{"formula": "tantalum niobium carbide Ta5NbC6", "sg": "P2/m", "case": "hafnium-for-tantalum substitution (site 3 of 3), substitution level 1/10", "xc": "PET-OMAD-S (machine-learned potential)", "energy of substitution [eV]": -0.92}
{"formula": "hafnium tantalum carbide HfTa4C5", "sg": "C2/m", "case": "phosphorus-for-carbon substitution (next to 6 Ta), substitution level 1/15", "xc": "PBE", "remark": "doubtful: it includes the strain energy of another functional's geometry", "energy of substitution [eV]": 1.67}
{"formula": "lanthanum palladium germanide LaPd2Ge2", "sg": "I4/mmm", "case": "zirconium-for-lanthanum substitution, substitution level 1/5", "xc": "LAK", "remark": "doubtful: it includes the strain energy of another functional's geometry", "energy of substitution [eV]": 1.83}
{"formula": "ordered In0.25Ga0.75As", "sg": "Cm", "case": "phosphorus-for-arsenic substitution (site 1 of 8), substitution level 1/24", "xc": "PBEsol", "energy of substitution [eV]": -0.08}
{"formula": "ordered Ge0.5Si0.5O2", "sg": "C222_1", "case": "phosphorus-for-oxygen substitution (site 1 of 2), substitution level 1/16", "xc": "PBEsol", "energy of substitution [eV]": 5.26}
{"formula": "pyrargyrite (Ag3SbS3)", "case": "silicon-for-antimony substitution, substitution level 1/4", "xc": "SevenNet-l3i5+D3(BJ) (machine-learned potential)", "energy of substitution [eV]": -0.28}
{"formula": "MgZnGe2O6", "sg": "R3", "case": "H substituting for O (3-fold site), 1 in 24", "xc": "PBEsol", "energy of substitution [eV]": 5.43}
{"formula": "Pb3Si5", "sg": "Pmm2", "case": "P substituting for Si (site 2 of 5), 1 in 20", "xc": "PBE", "remark": "doubtful: it includes the strain energy of another functional's geometry", "energy of substitution [eV]": -0.47}
{"formula": "cristobalite SiO2", "sg": "P4_12_12", "case": "gallium-for-silicon substitution, substitution level 1/8", "xc": "LDA", "remark": "doubtful", "energy of substitution [eV]": 6.00}
{"formula": "GeSn2N4", "sg": "Pm", "case": "carbon-for-nitrogen substitution (site 8 of 8), substitution level 1/16", "xc": "LDA", "remark": "doubtful: it includes the strain energy of another functional's geometry", "energy of substitution [eV]": 3.92}
{"formula": "delta-Al3Ni2", "case": "zinc-for-aluminum substitution (11-fold site), substitution level 1/18", "xc": "PBE", "energy of substitution [eV]": 0.80}
{"formula": "calcium manganese antimonide CaMn2Sb2", "sg": "P-3m1", "case": "tin-for-antimony substitution, substitution level 1/12", "xc": "PET-OMat-S (machine-learned potential)", "energy of substitution [eV]": 0.59}